Computed values

compound	symmetry	functional	shortest distance between two atoms [Å]
Ni₃P₂Cl₂	C2/m	PBE	2.242